Simulation summary

formula & space group & system & functional & result \\
\hline
KNaMgBr2Cl2 & Pnma & temperature: 300 & Boltzmann equation in r2SCAN & mean fractional phonon linewidth at T = 300 K from r²SCAN Boltzmann transport calculations 9.43 % \\
GaBa$_2$CsTe$_4$ & Pnma, #62 & - & HSE06 hybrid DFT & calculated band gap E$_g$ 2.56 eV \\
AlHgSbTe & Pmm2, #25 & - & r2SCAN meta-GGA & volume 32.4 Å³ per atom \\
Ag$_2$KSbS$_4$ & I-42m, #121 & - & r2SCAN meta-GGA & density ρ 4.12 g cm⁻³; energy above the convex hull of competing phases -1 meV atom⁻¹; cohesive energy 3.11 eV per atom \\